First-principles data

With DFT (PBE), we obtain for europium(II) sulfate (space group Cmcm, no. 63) a density of 4.21 g/cm³, an energy above competing phases of 37 meV/atom and a cohesive energy of 5.02 eV/atom. In experiments on EuSO4 (BaSO4 type, Pnma), the density is 5.409 g/cm³ (X-ray diffraction).